First-principles data

PW91 predicts that PdNiCo2GeSi3 [Pm, #6] (m/n superlattice, m = 1, n = 1) (remark: doubtful: it includes the strain energy of another functional's geometry) has a formation energy of -0.43 eV atom⁻¹.
GGA-PBEsol gives NbVTaCN2 [Amm2, #38] (m/n superlattice, m = 1, n = 1) a formation energy of -0.92 eV atom⁻¹.
MS2 predicts that L10 NiFe [P4/mmm] has a formation energy of -0.08 eV atom⁻¹.
GGA-PBE gives ordered GaSb0.75As0.25 [Cm, #8] a formation energy of -0.17 eV atom⁻¹.
optB86b-vdW gives Zr2Hf2CN3 [C2/m, #12] (m/n superlattice, m = 2, n = 2) a formation energy of -1.79 eV atom⁻¹.
GGA-PBE gives cubic SZO a formation energy of -3.26 eV atom⁻¹. Experiment gives SrZrO3 (Pnma) a formation enthalpy of -1767.3 kJ/mol (298 K).
GGA-PBE predicts that WZrC [P3m1, #156] (remark: doubtful: it includes the strain energy of another functional's geometry) has a formation energy of -0.39 eV atom⁻¹.
rVV10 predicts that Nb2Ta2C2TeS [Pmm2, #25] (m/n superlattice, m = 1, n = 1) (remark: doubtful: it includes the strain energy of another functional's geometry) has a formation energy of -0.26 eV atom⁻¹.
MACE-MPA-0 (machine-learned potential) predicts that SnFe3Mn3Ge [P-6m2, #187] (m/n superlattice, m = 1, n = 1) has a formation energy of 0.04 eV atom⁻¹.
PET-MAD-S 1.6 (machine-learned potential) gives ScLiSeS [P3m1, #156] (m/n superlattice, m = 2, n = 2) a formation energy of -1.75 eV atom⁻¹.
GGA-PBE gives BiCuNiMn2Sb [Pmm2, #25] (m/n superlattice, m = 1, n = 1) (remark: doubtful: it includes the strain energy of another functional's geometry) a formation energy of 0.06 eV atom⁻¹.
RPBE gives CuNiCo [P3m1, #156] (remark: doubtful: it includes the strain energy of another functional's geometry) a formation energy of 0.07 eV atom⁻¹.
PET-MAD-S 1.6 (machine-learned potential) gives a sheet of BiSbSTe2 (remark: doubtful: it includes the strain energy of another functional's geometry) a formation energy of -0.18 eV atom⁻¹.
PW91 gives Ga4InAlP6 [P3m1, #156] (m/n superlattice, m = 1, n = 1) a formation energy of -0.42 eV atom⁻¹.
GGA-PBEsol predicts that In6N2P2SbAs [P3m1, #156] (m/n superlattice, m = 1, n = 1) has a formation energy of 0.11 eV atom⁻¹.
GGA-PBEsol gives PdAu [P-6m2] a formation energy of -0.03 eV atom⁻¹.